formula; symmetry; case; theory; lattice thermal conductivity within one 100 nm grain (a) [W/(m K)]; lattice thermal conductivity within one 100 nm grain (b) [W/(m K)]; lattice thermal conductivity within one 100 nm grain (c) [W/(m K)]
BaAu₂GeSe₂S₂; C2, monoclinic; at 300 K; r2SCAN+rVV10; 1.0; 0.43; 1.4